Computed values

amorphous Si3N4 on Si(111) was studied in r2SCAN with HSE06 band edges (remark: this method missed its lab check), where its hole barrier equals 1.57 eV and its photoemission threshold equals 2.20 eV. As measured, the interface of Si with Si3N4 (amorphous) has a valence band offset of 2 eV (Si's edge is the higher, film, approximate).